{"formula": "CuAuIn2S4", "sg": "Fmm2", "case": "Au vacancy", "xc": "HSE06 hybrid DFT", "ε(0/-1) − Ev [eV]": 0.16, "Ec − ε(0/-1) [eV]": 1.59}